SnZr3N in No. 63, Ti(Sn) defect, on 1 of 6 sublattice sites | DFT (PBEsol) | ΔE_sub 1.81 eV
PtSr2H4 in No. 139, Co(Pt) defect, on 1 of 5 sublattice sites | DFT (PBEsol) | ΔE_sub 2.65 eV
Al8C3N4 in No. 166, Mg(Al) defect (next to 3 C), on 1 of 24 sublattice sites | HSE06 hybrid DFT | ΔE_sub 3.49 eV
InSiTe3 in No. 162, Bi(Si) defect, on 1 of 6 sublattice sites | r2SCAN+rVV10 | ΔE_sub 1.27 eV
D022 Pd3Nb in No. 139, Ti(Pd) defect (site 2 of 2), on 1 of 27 sublattice sites | vdW-DF3-opt1 (remark: doubtful: it includes the strain energy of another functional's geometry) | ΔE_sub 0.67 eV
AlScLu2O6 in No. 146, Zr(Sc) defect, on 1 of 4 sublattice sites | PET-OMat-S (machine-learned potential) | ΔE_sub 0.76 eV
Mg5P8 in No. 12, Be(Mg) defect (site 3 of 3), on 1 of 20 sublattice sites | LAK (remark: doubtful: it includes the strain energy of another functional's geometry) | ΔE_sub 2.11 eV
Ta2Ti3C4 in No. 12, Pb(Ta) defect, on 1 of 6 sublattice sites | HSE06 hybrid DFT (remark: doubtful: it includes the strain energy of another functional's geometry) | ΔE_sub 5.63 eV
B6PAs3Sb2 in P3m1, Si substituting for As (site 1 of 3), 1 in 12 | BEEF-vdW (remark: doubtful: it includes the strain energy of another functional's geometry) | ΔE_sub 0.38 eV
HfSSe in No. 2, P(S) defect, on 1 of 12 sublattice sites | rSCAN (remark: doubtful: it includes the strain energy of another functional's geometry) | ΔE_sub 2.79 eV
GaIr2Ca2Si in No. 99, Mg(Ca) defect (8-fold site), on 1 of 8 sublattice sites | rev-vdW-DF2 (remark: doubtful: it includes the strain energy of another functional's geometry) | ΔE_sub 0.80 eV
PtY2Si3 in No. 191, Cu(Pt) defect, on 1 of 4 sublattice sites | PET-OMat-S (machine-learned potential) | ΔE_sub 1.69 eV
Rh4Y2MgP3 in No. 21, Zr(Y) defect, on 1 of 6 sublattice sites | r2SCAN+SOC (remark: doubtful: it includes the strain energy of another functional's geometry) | ΔE_sub 0.82 eV
ZnPd4Ba2As3 in No. 115, Cu(Pd) defect (site 2 of 3), on 1 of 16 sublattice sites | DFT (PBEsol) | ΔE_sub 0.50 eV
Co4InSe8 in F-43m, Bi substituting for In, 1 in 4 | DFT (PBEsol) | ΔE_sub 1.10 eV
Cu2HgSiSe4 in Pmn21, Sn substituting for Si, 1 in 4 | HSE06 hybrid DFT (remark: doubtful: it includes the strain energy of another functional's geometry) | ΔE_sub 0.41 eV
Ca4Pd2N in I4/mmm, H substituting for N, 1 in 5 | r2SCAN+rVV10 | ΔE_sub 0.86 eV
CsSiP2O7F in No. 4, Ge(P) defect (site 2 of 2), on 1 of 8 sublattice sites | HSE06 hybrid DFT | ΔE_sub 5.22 eV
Zr4BN2 in Cmcm, C substituting for N, 1 in 12 | DFT-LDA (remark: doubtful: it includes the strain energy of another functional's geometry) | ΔE_sub 2.74 eV
Au2Nb3 in No. 139, Mn(Au) defect, on 1 of 10 sublattice sites | AM05 (remark: doubtful: it includes the strain energy of another functional's geometry) | ΔE_sub 1.10 eV
NbAu2 in P6/mmm, Ni substituting for Nb, 1 in 9 | HSE06 hybrid DFT (remark: doubtful) | ΔE_sub 1.73 eV
MoWSeTe3, S(Te) defect (site 1 of 3) in a sheet, on 1 of 18 sublattice sites | PET-OMAD-S (machine-learned potential) | ΔE_sub -1.24 eV
Zn2SiF8 in No. 12, Cl(F) defect (2-fold site), on 1 of 24 sublattice sites | r2SCAN meta-GGA (remark: doubtful: it includes the strain energy of another functional's geometry) | ΔE_sub 3.23 eV
Zn2SeTe in No. 156, Ga(Zn) defect (next to 1 Se and 3 Te), on 1 of 18 sublattice sites | DFT (PBEsol) (remark: doubtful) | ΔE_sub 0.99 eV
SnHfMg4O8 in No. 216, Bi(Sn) defect, on 1 of 4 sublattice sites | r2SCAN+D3(BJ) | ΔE_sub 2.66 eV
Nb2AsP in No. 7, Hf(Nb) defect (next to 1 As and 5 P), on 1 of 16 sublattice sites | HSE06 hybrid DFT (remark: doubtful: it includes the strain energy of another functional's geometry) | ΔE_sub -0.06 eV
C54-TiSi2, Cd(Ti) defect, on 1 of 12 sublattice sites | r2SCAN+SOC | ΔE_sub 4.34 eV
1T-TiS2 in No. 164, Se(Ti) defect, on 1 of 9 sublattice sites | DFT-LDA (remark: doubtful: it includes the strain energy of another functional's geometry) | ΔE_sub 5.09 eV
Ti3La4O12 in No. 148, Mo(Ti) defect (site 2 of 2), on 1 of 6 sublattice sites | DFT (PBEsol) | ΔE_sub 4.41 eV
AgCo4Hf in No. 216, Ni(Co) defect, on 1 of 16 sublattice sites | DFT (PBEsol) | ΔE_sub -0.26 eV
Zn3S2Se in P21, B substituting for Zn (site 2 of 3), 1 in 12 | HSE06 hybrid DFT (remark: doubtful: it includes the strain energy of another functional's geometry) | ΔE_sub 4.00 eV
Sc2Pt4AlSi3 in P-4m2, Sb substituting for Si (8-fold site), 1 in 12 | DFT (PBEsol) | ΔE_sub 1.04 eV